First-principles data

We ran r2SCAN ΔSCF on r2SCAN+rVV10 geometries on a C atom (in C2H6N; bonded to 3 H and N; one of 2 alike) of the adsorbed product of the step SiMe3(NMe2) → SiMe3* + NMe2* on W(110)-(2×1)-O (θ = 1/2, 3-fold hollow sites) (surface coverage 0.88 nm⁻²) (remark: its lab check passed, but had no case like this; the product may have lower forms) and found that its core-level C 1s binding energy (from the Fermi level, calibrated to one measured line) is 285.18 eV.

We ran DD-r2SCAN on tungsten at an interstitial site (Wᵢ) in monoclinic hafnia (P2₁/c) (total magnetic moment 0 μB for q = +4 and 1 μB for q = +3) (remark: the spin is unsure; an unsure charge correction) and found that its mass-weighted displacement ΔQ between the charge states (+4/+3) is 2.39 amu^½ Å and its largest displacement of an atom between the charge states (+4/+3) is 0.14 Å.